{"formula": "ordered Cd0.25Hg0.25Zn0.5Se", "sg": "R3m", "xc": "PET-MAD-S 1.6+D3(BJ) (machine-learned potential)", "Voigt–Reuss–Hill shear modulus [GPa]": 19.58, "VRH Young's modulus [GPa]": 52.50, "single-crystal elastic constant C11 [GPa]": 82.63, "single-crystal elastic constant C12 [GPa]": 39.67, "single-crystal elastic constant C13 [GPa]": 37.22, "single-crystal elastic constant C33 [GPa]": 103.9}